Compound; Symmetry; System; Method; Remark; Result
CdPbSSe; R3m; +1.5% biaxial strain in the (11-20) plane, other dimensions held; GGA-PBE; -; hole mass (harmonic mean over directions) 0.441 m_e
BaCaHf₂O₆; Pmm2, No. 25; -; GGA-PBE; doubtful; hole mass (harmonic mean over directions) 1.278 m_e
AlN; -; +3% strain along [11-20], no Poisson relaxation; GGA-PBEsol; -; "hole mass (harmonic mean over directions) 0.638 m_e; energy relative to the unstrained cell 10.51 meV/atom; uniaxial stress, positive in tension 10.66 GPa"
Ge₄S₂SeTe; Pm, No. 6; -; rev-vdW-DF2; -; hole mass (harmonic mean over directions) 0.687 m_e
Na₃BN₂; P2₁/c, No. 14; biaxial ε∥ = -1.6%, (100) plane; GGA-PBEsol; -; "hole mass (harmonic mean over directions) 2.947 m_e; energy relative to the unstrained cell 1.982 meV/atom; mean in-plane stress, positive in tension -1.403 GPa"
ScAlN₂; P3m1, No. 156; -; GGA-PBEsol; doubtful; hole mass (harmonic mean over directions) 7.843 m_e
YLaSi₂O₇; C2, No. 5; -; LDA; doubtful; hole mass (harmonic mean over directions) 2.401 m_e
Ga₄Al₂P₅As; Cm, No. 8; -; RPBE; -; hole mass (harmonic mean over directions) 0.272 m_e